{"formula": "Fr3Fe2Cl9", "sg": "P63/mmc", "case": "at 300 K", "xc": "r²SCAN+U+rVV10", "κ_L along a in a single 100 nm grain [W/mK]": 0.51, "intragrain lattice thermal conductivity along b for a grain size of 100 nm [W/mK]": 0.51, "c-axis lattice thermal conductivity of a single 100 nm grain [W/mK]": 0.44}
{"formula": "MnSnSe4", "sg": "P2/m", "case": "at a temperature of 300 K", "xc": "r²SCAN+rVV10", "remark": "metallic, and in good metals electrons carry most of the heat; the lattice part leaves out scattering by electrons, so may be too high", "κ_L along a in a single 100 nm grain [W/mK]": 6.5, "intragrain lattice thermal conductivity along b for a grain size of 100 nm [W/mK]": 8.2, "c-axis lattice thermal conductivity of a single 100 nm grain [W/mK]": 1.3}
{"formula": "LaBS3", "sg": "Pna21", "case": "at a temperature of 300 K", "xc": "r²SCAN", "κ_L along a in a single 100 nm grain [W/mK]": 0.85, "intragrain lattice thermal conductivity along b for a grain size of 100 nm [W/mK]": 1.2, "c-axis lattice thermal conductivity of a single 100 nm grain [W/mK]": 1.5}
{"formula": "BiGeTe3", "sg": "P-31m", "case": "at 300 K", "xc": "r²SCAN+rVV10", "κ_L along a in a single 100 nm grain [W/mK]": 1.7, "intragrain lattice thermal conductivity along b for a grain size of 100 nm [W/mK]": 1.7, "c-axis lattice thermal conductivity of a single 100 nm grain [W/mK]": 0.54}
{"formula": "Zr3Ni4Bi2Sb2", "sg": "I-42m", "case": "at a temperature of 600 K", "xc": "r²SCAN", "κ_L along a in a single 100 nm grain [W/mK]": 2.2, "intragrain lattice thermal conductivity along b for a grain size of 100 nm [W/mK]": 2.2, "c-axis lattice thermal conductivity of a single 100 nm grain [W/mK]": 1.9}
{"formula": "BaSrMg2Si2", "sg": "P4mm", "case": "at a temperature of 300 K", "xc": "r²SCAN", "remark": "metallic, and in good metals electrons carry most of the heat; the lattice part leaves out scattering by electrons, so may be too high", "κ_L along a in a single 100 nm grain [W/mK]": 2.7, "intragrain lattice thermal conductivity along b for a grain size of 100 nm [W/mK]": 2.7, "c-axis lattice thermal conductivity of a single 100 nm grain [W/mK]": 1.4}
{"formula": "ZnIrSbO6", "sg": "P42nm", "case": "at a temperature of 300 K", "xc": "r²SCAN", "κ_L along a in a single 100 nm grain [W/mK]": 9.4, "intragrain lattice thermal conductivity along b for a grain size of 100 nm [W/mK]": 9.4, "c-axis lattice thermal conductivity of a single 100 nm grain [W/mK]": 10}
{"formula": "Ca2InRuO6", "sg": "P21/c", "case": "at a temperature of 300 K", "xc": "r²SCAN", "κ_L along a in a single 100 nm grain [W/mK]": 3.4, "intragrain lattice thermal conductivity along b for a grain size of 100 nm [W/mK]": 3.5, "c-axis lattice thermal conductivity of a single 100 nm grain [W/mK]": 3.4}
{"formula": "K2LiAlH6", "sg": "R-3m", "case": "at a temperature of 300 K", "xc": "r²SCAN", "κ_L along a in a single 100 nm grain [W/mK]": 3.3, "intragrain lattice thermal conductivity along b for a grain size of 100 nm [W/mK]": 3.3, "c-axis lattice thermal conductivity of a single 100 nm grain [W/mK]": 2.9}
{"formula": "MgAl2GeN4", "sg": "I-42m", "case": "at a temperature of 300 K", "xc": "r²SCAN", "κ_L along a in a single 100 nm grain [W/mK]": 36, "intragrain lattice thermal conductivity along b for a grain size of 100 nm [W/mK]": 36, "c-axis lattice thermal conductivity of a single 100 nm grain [W/mK]": 32}
{"formula": "Cu4TiTe4", "sg": "I-42m", "case": "at a temperature of 600 K", "xc": "r²SCAN", "κ_L along a in a single 100 nm grain [W/mK]": 1.2, "intragrain lattice thermal conductivity along b for a grain size of 100 nm [W/mK]": 1.2, "c-axis lattice thermal conductivity of a single 100 nm grain [W/mK]": 1.1}
{"formula": "Ba3MnSb2O9", "sg": "C2/c", "case": "at 300 K", "xc": "r²SCAN+U", "κ_L along a in a single 100 nm grain [W/mK]": 1.5, "intragrain lattice thermal conductivity along b for a grain size of 100 nm [W/mK]": 1.5, "c-axis lattice thermal conductivity of a single 100 nm grain [W/mK]": 1.6}
{"formula": "BiNiIrO6", "sg": "P42nm", "case": "at a temperature of 600 K", "xc": "r²SCAN+U", "κ_L along a in a single 100 nm grain [W/mK]": 3.8, "intragrain lattice thermal conductivity along b for a grain size of 100 nm [W/mK]": 3.8, "c-axis lattice thermal conductivity of a single 100 nm grain [W/mK]": 3.6}
{"formula": "AgMg2InS4", "sg": "Cm", "case": "at 300 K", "xc": "r²SCAN", "κ_L along a in a single 100 nm grain [W/mK]": 1.0, "intragrain lattice thermal conductivity along b for a grain size of 100 nm [W/mK]": 2.3, "c-axis lattice thermal conductivity of a single 100 nm grain [W/mK]": 1.5}
{"formula": "TlHoS2", "sg": "R-3m", "case": "at a temperature of 300 K", "xc": "r²SCAN+rVV10", "κ_L along a in a single 100 nm grain [W/mK]": 2.0, "intragrain lattice thermal conductivity along b for a grain size of 100 nm [W/mK]": 2.0, "c-axis lattice thermal conductivity of a single 100 nm grain [W/mK]": 0.89}
{"formula": "Hf3O3N2", "sg": "Cm", "case": "at a temperature of 300 K", "xc": "r²SCAN", "κ_L along a in a single 100 nm grain [W/mK]": 4.9, "intragrain lattice thermal conductivity along b for a grain size of 100 nm [W/mK]": 8.2, "c-axis lattice thermal conductivity of a single 100 nm grain [W/mK]": 8.0}
{"formula": "delta-strontium metasilicate", "case": "at a temperature of 600 K", "xc": "r²SCAN", "κ_L along a in a single 100 nm grain [W/mK]": 1.2, "intragrain lattice thermal conductivity along b for a grain size of 100 nm [W/mK]": 1.3, "c-axis lattice thermal conductivity of a single 100 nm grain [W/mK]": 1.2}
{"formula": "Ga4GeSb2Te", "sg": "I-42m", "case": "at a temperature of 300 K", "xc": "r²SCAN+rVV10", "κ_L along a in a single 100 nm grain [W/mK]": 6.3, "intragrain lattice thermal conductivity along b for a grain size of 100 nm [W/mK]": 6.3, "c-axis lattice thermal conductivity of a single 100 nm grain [W/mK]": 5.2}
{"formula": "NaFeGe2O6", "sg": "C2/c", "case": "at a temperature of 300 K", "xc": "r²SCAN+U", "κ_L along a in a single 100 nm grain [W/mK]": 2.3, "intragrain lattice thermal conductivity along b for a grain size of 100 nm [W/mK]": 2.5, "c-axis lattice thermal conductivity of a single 100 nm grain [W/mK]": 3.7}
{"formula": "Na2CeS3", "sg": "C2/m", "case": "at 300 K", "xc": "r²SCAN", "κ_L along a in a single 100 nm grain [W/mK]": 1.7, "intragrain lattice thermal conductivity along b for a grain size of 100 nm [W/mK]": 1.5, "c-axis lattice thermal conductivity of a single 100 nm grain [W/mK]": 1.1}
{"formula": "CrSiTe3", "sg": "R-3", "case": "at 300 K", "xc": "r²SCAN+rVV10", "κ_L along a in a single 100 nm grain [W/mK]": 7.7, "intragrain lattice thermal conductivity along b for a grain size of 100 nm [W/mK]": 7.7, "c-axis lattice thermal conductivity of a single 100 nm grain [W/mK]": 0.72}
{"formula": "Ca2WO5", "sg": "C2", "case": "at a temperature of 600 K", "xc": "r²SCAN", "κ_L along a in a single 100 nm grain [W/mK]": 2.4, "intragrain lattice thermal conductivity along b for a grain size of 100 nm [W/mK]": 2.0, "c-axis lattice thermal conductivity of a single 100 nm grain [W/mK]": 2.6}
{"formula": "AgPdF3", "sg": "P21/m", "case": "at a temperature of 300 K", "xc": "r²SCAN", "κ_L along a in a single 100 nm grain [W/mK]": 1.0, "intragrain lattice thermal conductivity along b for a grain size of 100 nm [W/mK]": 2.4, "c-axis lattice thermal conductivity of a single 100 nm grain [W/mK]": 1.3}
{"formula": "SrCaZnBi2", "sg": "Cmc21", "case": "at 600 K", "xc": "r²SCAN+rVV10", "κ_L along a in a single 100 nm grain [W/mK]": 0.76, "intragrain lattice thermal conductivity along b for a grain size of 100 nm [W/mK]": 0.55, "c-axis lattice thermal conductivity of a single 100 nm grain [W/mK]": 0.46}
{"formula": "MnS2 (manganese disulphide)", "sg": "P-3m1", "case": "at a temperature of 600 K", "xc": "r²SCAN+rVV10", "κ_L along a in a single 100 nm grain [W/mK]": 18, "intragrain lattice thermal conductivity along b for a grain size of 100 nm [W/mK]": 18, "c-axis lattice thermal conductivity of a single 100 nm grain [W/mK]": 1.0}
{"formula": "LiB6C", "sg": "Amm2", "case": "at a temperature of 600 K", "xc": "r²SCAN", "κ_L along a in a single 100 nm grain [W/mK]": 15, "intragrain lattice thermal conductivity along b for a grain size of 100 nm [W/mK]": 8.8, "c-axis lattice thermal conductivity of a single 100 nm grain [W/mK]": 15}
{"formula": "Zr2MoO6", "sg": "P-1", "case": "at 600 K", "xc": "r²SCAN+U", "κ_L along a in a single 100 nm grain [W/mK]": 8.2, "intragrain lattice thermal conductivity along b for a grain size of 100 nm [W/mK]": 4.8, "c-axis lattice thermal conductivity of a single 100 nm grain [W/mK]": 6.0}
{"formula": "BaAg2SnS4", "sg": "I222", "case": "at a temperature of 300 K", "xc": "r²SCAN", "κ_L along a in a single 100 nm grain [W/mK]": 0.66, "intragrain lattice thermal conductivity along b for a grain size of 100 nm [W/mK]": 0.44, "c-axis lattice thermal conductivity of a single 100 nm grain [W/mK]": 0.48}
{"formula": "LaFe2SnO6", "sg": "P1", "case": "at a temperature of 300 K", "xc": "r²SCAN+U", "κ_L along a in a single 100 nm grain [W/mK]": 3.0, "intragrain lattice thermal conductivity along b for a grain size of 100 nm [W/mK]": 2.8, "c-axis lattice thermal conductivity of a single 100 nm grain [W/mK]": 2.5}
{"formula": "Cs2UO2Se2", "sg": "C2/m", "case": "at a temperature of 300 K", "xc": "r²SCAN+rVV10", "κ_L along a in a single 100 nm grain [W/mK]": 0.98, "intragrain lattice thermal conductivity along b for a grain size of 100 nm [W/mK]": 1.8, "c-axis lattice thermal conductivity of a single 100 nm grain [W/mK]": 0.74}
{"formula": "CaCoP2O7", "sg": "P-1", "case": "at a temperature of 600 K", "xc": "r²SCAN+U", "κ_L along a in a single 100 nm grain [W/mK]": 1.3, "intragrain lattice thermal conductivity along b for a grain size of 100 nm [W/mK]": 1.4, "c-axis lattice thermal conductivity of a single 100 nm grain [W/mK]": 1.6}
{"formula": "Cu2CrSe4", "sg": "I-42m", "case": "at a temperature of 600 K", "xc": "r²SCAN+rVV10", "κ_L along a in a single 100 nm grain [W/mK]": 2.2, "intragrain lattice thermal conductivity along b for a grain size of 100 nm [W/mK]": 2.2, "c-axis lattice thermal conductivity of a single 100 nm grain [W/mK]": 0.45}